Computed values

* Ca2Zn3O5 (R3m): DFT (LDA) mean electron mass 0.24 m_e